* indium phosphide (InP) (space group F-43m, No. 216), shear plane (111), shear direction [-1-12], remaining stresses zero: r2SCAN energy increase ΔE relative to the unsheared crystal at 21% shear strain 111.4 meV per atom, energy increase ΔE relative to the unsheared crystal at 24.5% shear strain 153.3 meV per atom, energy increase ΔE relative to the unsheared crystal at 28% shear strain 200.4 meV per atom
* free pair of neutral barium and tantalum atoms, lowest-energy state found, with respect to the isolated atoms: scalar-relativistic r2SCAN (remark: not checked against measurements; lacks spin-orbit coupling, which matters here) interaction energy at a separation of 1.2 Å 132.8 eV, interaction energy at a separation of 1.3 Å 88.26 eV, interaction energy at a separation of 1.4 Å 58.09 eV, interaction energy at a separation of 1.5 Å 38.28 eV, interaction energy at a separation of 1.6 Å 24.94 eV, interaction energy at a separation of 1.8 Å 9.815 eV